Calculated properties

According to LDA, Ce-doped polar orthorhombic HfO2 (Pca2₁) with Ce on 6.25% of cation sites (Hf30Ce2O64 SQS supercell, one configuration, matched to the polar phase's (001) plane at -3% biaxial strain, own lowest-energy orientation) (remark: not checked against measurements) has an energy relative to the polar o-phase (Pca2_1) film of -64.1 meV per formula unit.
According to r2SCAN+rVV10, Mo(C6H6)2 adsorbed on bare α-MoO3(010) (coverage 0.77 per nm², intact) (remark: the gap nearly closes, so it's sensitive to the cell and method; at best metastable, as a reacted form is lower in r2SCAN+rVV10) has an adsorbate charge state from Bader charge analysis (net charge, electron gain negative) of 0.97 e, an adsorption-induced vacuum level shift of -3.17 eV and an absolute net spin population of the adsorbate from Hirshfeld analysis of 0.90 μB.
At the HSE06 level, Gd on Si's site in 4H-SiC [P63mc] (on the 2a site with 4 C neighbours at a mean 1.88 Å) (remark: not checked against measurements) shows a zero-phonon energy for electron capture at a centre of charge 0 of 2.34 eV, an E_rel (e⁻ capture at q = 0) of 0.51 eV, an avg. phonon energy (e⁻ capture at q = 0) of 77 meV, a lower limit of the Huang-Rhys parameter for electron capture at q = 0 of 6.6, a classical barrier for nonradiative electron capture in the 0 charge state of 1.64 eV and a PL peak position for radiative electron capture by the 0 charge state of 1.83 eV.
According to DD-PBE0, the O-site N dopant in amorphous InGaZnO (In/Ga/Zn = 3/2/1) (first coordination shell of the O site before defect formation: Ga 1.88 Å, Zn 1.98 Å, In 2.36 Å, In 2.58 Å) (remark: a learned potential made the glass; not checked against measurements, and a related check on crystals missed; one site in one model) has a (−/+) transition level below the conduction band of 1.34 eV and a (−/+) transition level above the valence band of 1.92 eV.
At the r2SCAN-D4//ωB97X-D3(BJ) level, the bimolecular gas-phase exchange RhF6 + Al(CH3)3 → Rh(CH3)F5 + Al(CH3)2F (remark: not checked against measurements; one step's saddle wasn't found in DFT) shows a transition-state enthalpy at 298 K (relative to the separated reactants, quartet path, step 2 of 2) of -288.3 kJ/mol.
At the HSE06 level, an O vacancy defect paired with Si incorporated on the Hf sublattice in HfO2 [Pca2_1] (ground-state configuration in each charge state) (remark: the supercell may bias an open shell's anisotropy; its two charges lie on unlike sites or axes; not checked against measurements) shows a CTL (+1/0) referenced to the valence band edge, cell volume changed hydrostatically by -1.5% of 4.491 eV, a defect level E(+1/0) − Ev, (001) biaxial strain of -2% of 4.366 eV, a thermodynamic transition level ε(+1/0) relative to the valence band maximum, uniaxial stress along [100] giving -1% strain of 4.274 eV and a thermodynamic transition level ε(+1/0) relative to the valence band maximum, uniaxial stress along [100] giving +1% strain of 4.280 eV.
According to r2SCAN+rVV10, an isolated Mo adatom on Ta(110) with 25% Zr in the top layer (remark: not checked against measurements; the slab's magnetism may be an artefact; the added element's arrangement is assumed) has an adatom migration barrier for hopping in the most favourable direction of 1.360 eV.
At the rev-vdW-DF2 level, the Ti(HF)NF2 adsorbate on the N/Ti-terminated TiN(100) facet (remark: a bond is so stretched that an adsorbate may be little more than its pieces; some starts fell apart, so it may be short-lived) shows a d_Ti–N of the adsorbed species of 1.72 angstrom.